Si(100)-(2×1), with one Cl on each dimer atom, surface Si atom (bonded to 4 Si and Cl; 2.9 Å below the adsorbate-free surface's top heavy atom) beside intact adsorbed 1,3-dimethylimidazol-2-ylidene, coverage 0.85 per nm² | r2SCAN+rVV10 (remark: a bond of the surface opens) | d_min(Si–Si) 2.35 Å | longest Si-Si bond distance 2.50 Å | Si–Cl bond length 2.45 Å